monoclinic Ga₂O₃, Va_Ga–S_O complex, minimum-energy configuration at every charge state by HSE06 hybrid DFT (remark: not checked against measurements) => relaxation volume at charge -3, Fermi level at the top of the valence band 8.3 Å³, relaxation volume in charge state -3 with the Fermi level at the conduction band minimum -13.9 Å³, linear strain dependence of the formation energy under in-plane biaxial tension on (001), defect charge -3, Fermi level pinned at the valence band edge 54 meV/%, strain sensitivity of the charged-state formation energy at the VBM, q = -3, uniaxial tensile stress along [100], signed per unit tensile strain -55 meV/%